formula, case, functional, remark, quadrupole coupling C_Q of ⁷¹Ga [MHz]
amorphous InGaZnO4 of low density (4.75 g/cm³), "Ga atom (bonded to 4 O; 3.80 Å from the defect) at an O vacancy holding two H (charge 0; as two H on metals; the missing O was bonded to 1 In and 3 Zn; nearest metals Zn at 1.9 Å, In at 2.0 Å, Zn at 2.1 Å, Zn at 2.9 Å and Zn at 3.1 Å)", HSE06 on r²SCAN geometries, such values missed their lab check; a learned potential made the glass, -8.7